rhombohedral HfLa2MgO6 (R-3, No. 148), on the lattice of MgLa2GeO6 by DFT-PBEsol → lowest zone-centre optic mode frequency (negative when imaginary) -75.20 cm-1, mean clamped-ion dielectric constant 4.863, n_avg (long-wavelength limit, mean over directions) 2.205, extraordinary minus ordinary refractive index -0.095
rhombohedral FH4K5 (R-3m, No. 166) by SevenNet-0 (machine-learned potential) → lowest zone-centre optic mode frequency (negative when imaginary) 46.83 cm-1
tetragonal CoIrSi2Sr (I-4m2, No. 119) by PET-OMat-S (machine-learned potential) → lowest zone-centre optic mode frequency (negative when imaginary) 134.6 cm-1
orthorhombic NiV2 (Fmmm, No. 69) by optB86b-vdW → lowest zone-centre optic mode frequency (negative when imaginary) 136.6 cm-1
Ni3Sb (Pm-3m) by PET-OMat-S (machine-learned potential) → lowest zone-centre optic mode frequency (negative when imaginary) 140.8 cm-1
orthorhombic F2LaS2Sb (Pmn2_1, No. 31), +2.25% biaxial strain in the (001) plane, other dimensions held by DFT-PBEsol → lowest zone-centre optic mode frequency (negative when imaginary) -60.68 cm-1, mean clamped-ion dielectric constant 6.709, n_avg (long-wavelength limit, mean over directions) 2.590
orthorhombic CdSeTeZn (I2_12_12_1, No. 24), at 6 GPa by DFT-HSE06 → lowest zone-centre optic mode frequency (negative when imaginary) 34.76 cm-1
tetragonal CSiTi2 (P4/mmm, No. 123), +0.5% uniaxial strain along [100] by DFT-PBEsol → lowest zone-centre optic mode frequency (negative when imaginary) 47.75 cm-1
LiAg2SbS4 (I-4), -1% uniaxial strain along [110] by DFT-HSE06 → lowest zone-centre optic mode frequency (negative when imaginary) 34.19 cm-1
tetragonal Au2In2La (I4/mmm, No. 139) by DFT-PBEsol → lowest zone-centre optic mode frequency (negative when imaginary) 44.10 cm-1, phonon-limited basal-plane resistivity at 300 K 18.07 μΩ·cm, c-axis electron-phonon resistivity at 300 K 33.97 μΩ·cm, electron-phonon coupling constant λ 0.519, electron mean free path at 300 K 6.703 nm
trigonal Al3BP3Sb (P3m1, No. 156), at 6 GPa by PET-OMat-S (machine-learned potential) → lowest zone-centre optic mode frequency (negative when imaginary) 44.70 cm-1
orthorhombic AlAsGaSb (Pmc2_1, No. 26), +1% biaxial strain in the (100) plane by DFT-HSE06 → lowest zone-centre optic mode frequency (negative when imaginary) 55.48 cm-1